DFT results

Ta3SBr4Cl3 (space group P3m1) by r²SCAN+rVV10 => CBM effective mass 3.10 m0
triclinic C14H14OSe (space group P-1, no. 2) by r²SCAN+rVV10 => CBM effective mass 4.20 m0